Sc₂MnGeTe₅ in P3m1, #156, neutral vacant Mn site, 36-atom simulation cell, with respect to the elemental phases; SevenNet-l3i5 (machine-learned potential) (remark: doubtful: it includes the strain energy of another functional's geometry); defect formation energy -0.51 eV
In₅GaP₆ in P3m1, #156, neutral antisite Ga on the In sublattice (site 3 of 5), 36-atom simulation cell, with respect to the elemental phases; SevenNet-l3i5 (machine-learned potential); defect formation energy -0.38 eV
ordered Si₀.₅Ge₀.₂₅Sn₀.₂₅ in R3m, #160, neutral antisite Sn on the Ge sublattice, 52-atom simulation cell, with respect to the elemental phases; PBE; defect formation energy 0.12 eV
Ti2CS in P63/mmc, neutral C interstitial, 32-atom cell, from the pure elements; LDA (remark: doubtful: it includes the strain energy of another functional's geometry); defect formation energy 3.00 eV
ordered Ga₀.₅Al₀.₅As in P3m1, #156, neutral vacant As site (site 5 of 6), 36-atom simulation cell, with respect to the elemental phases; optB86b-vdW (remark: doubtful: it includes the strain energy of another functional's geometry); defect formation energy 2.93 eV
ordered PbS₀.₅Se₀.₅ in R3̄m, #166, neutral antisite Se on the Pb sublattice, 28-atom simulation cell, with respect to the elemental phases; LDA (remark: doubtful: it includes the strain energy of another functional's geometry); defect formation energy 2.40 eV
Sr₂TiO₄ in Fmmm, #69, neutral vacant Ti site, -2% biaxial strain in the (110) plane of the ordered structure, 35-atom supercell, referenced to the pure elements; PET-OMat-S (machine-learned potential); defect formation energy 14.21 eV
HfSiC2 in P63mc, neutral Hf vacancy, 32-atom cell, from the pure elements; WC; defect formation energy 7.55 eV
TiTa3Nb2C3 in Cm, neutral Ta vacancy (site 3 of 3), 27-atom cell, from the pure elements; PET-MAD-S 1.6 (machine-learned potential); defect formation energy 4.64 eV
ordered In₀.₅Al₀.₅P in P4̄m2, #115, neutral vacant In site, 32-atom simulation cell, with respect to the elemental phases; PBEsol; defect formation energy 4.34 eV
WO3 in Pm-3m, neutral W interstitial, 32-atom cell, O-rich; PBE (remark: doubtful); defect formation energy 12.73 eV
CuIn₂O₄ in Fd3̄m, #227, neutral O interstitial, 28-atom simulation cell, with respect to the elemental phases; MACE-MPA-0 (machine-learned potential); defect formation energy 1.42 eV
HfZr3O8 in P-42m, neutral Cu interstitial, 24-atom cell, from the pure elements; LDA (remark: doubtful: it includes the strain energy of another functional's geometry); defect formation energy 5.11 eV
ordered Al₀.₅Ga₀.₅N in Cm, #8, neutral vacant Ga site, 32-atom supercell at -1% equibiaxial strain parallel to (112̄0), pure elements as reservoirs; r²SCAN+D4 (remark: doubtful: it includes the strain energy of another functional's geometry); defect formation energy 7.73 eV
Sc₄Ir₇Si₆ in Im3̄m, #229, neutral interstitial He atom, 34-atom simulation cell, with respect to the elemental phases; PET-MAD-S 1.6 (machine-learned potential); defect formation energy 2.66 eV
ordered Hf₀.₇₅Zr₀.₂₅O₂ in P4̄m2, #115, neutral vacant O site (site 3 of 4), 48-atom simulation cell, with respect to the elemental phases; MACE-MPA-0 (machine-learned potential); defect formation energy 4.62 eV
ordered ZnSn₀.₅Ge₀.₅O₃ in R3, #146, neutral antisite Sn on the Ge sublattice, 40-atom simulation cell, with respect to the elemental phases; MACE-MPA-0 (machine-learned potential); defect formation energy 0.07 eV
fluorite CaF₂, neutral vacant F site, calcium-rich, 24 atoms/cell; PBE (remark: doubtful: it includes the strain energy of another functional's geometry); defect formation energy 1.07 eV
TaNb₂C₃ in P2/m, #10, neutral vacant Ta site, 24-atom simulation cell, with respect to the elemental phases; PBEsol; defect formation energy 5.16 eV
CuPt-ordered In₀.₅Ga₀.₅As in R3m, #160, neutral vacant As site (next to 1 Ga and 3 In), 28-atom simulation cell, with respect to the elemental phases; PBEsol; defect formation energy 2.06 eV
ordered Sb₂Se₁.₅Te₁.₅ in P1̄, #2, neutral antisite Se on the Te sublattice (6-fold site), 30-atom simulation cell, with respect to the elemental phases; PBE (remark: doubtful: it includes the strain energy of another functional's geometry); defect formation energy -0.46 eV
YSc₂InN₄ in R3m, #160, neutral vacant Y site, 32-atom simulation cell, with respect to the elemental phases; BLYP (remark: doubtful: it includes the strain energy of another functional's geometry); defect formation energy 7.23 eV
ordered Sc₀.₅In₀.₅N in P2/m, #10, neutral vacant Sc site (site 2 of 2), 24-atom simulation cell, with respect to the elemental phases; SevenNet-l3i5 (machine-learned potential); defect formation energy 7.14 eV
MgCuSn in F4̄3m, #216, neutral interstitial B atom, 24-atom simulation cell, with respect to the elemental phases; LDA (remark: doubtful: it includes the strain energy of another functional's geometry); defect formation energy 2.78 eV
PbCdSnTe₃ in P3m1, #156, neutral antisite Sn on the Te sublattice (next to 3 Pb and 3 Sn), 24-atom simulation cell, with respect to the elemental phases; r²SCAN (remark: doubtful); defect formation energy 1.69 eV
ordered W₀.₅Mo₀.₅Ge₀.₅Si₁.₅ in P4mm, #99, neutral vacant Ge site, 24-atom simulation cell, with respect to the elemental phases; PBEsol; defect formation energy 2.47 eV
low kalsilite (KAlSiO₄), neutral vacant Al site, 42-atom simulation cell, with respect to the elemental phases; PBEsol; defect formation energy 13.35 eV
ordered Ge₀.₂₅Si₀.₇₅O₂ in P2/m, #10, neutral vacant Si site (site 1 of 2), 48-atom simulation cell, with respect to the elemental phases; SevenNet-0 (machine-learned potential); defect formation energy 14.90 eV
ordered In₀.₅Ga₀.₅S in R3m, #160, neutral interstitial O atom, 28-atom simulation cell, with respect to the elemental phases; MACE-MPA-0 (machine-learned potential) (remark: doubtful: it includes the strain energy of another functional's geometry); defect formation energy -0.57 eV
ordered Ge₀.₇₅Si₀.₂₅ in P6̄m2, #187, neutral vacant Si site, silicon-rich, 32 atoms/cell; r²SCAN; defect formation energy 2.51 eV
SnBiSbSe4 in R3m, neutral Se-on-Sb antisite, 28-atom cell, from the pure elements; LDA; defect formation energy 1.28 eV
LaYAl₂O₆ in R32, #155, neutral antisite Y on the La sublattice, 40-atom simulation cell, with respect to the elemental phases; PBE; defect formation energy 0.02 eV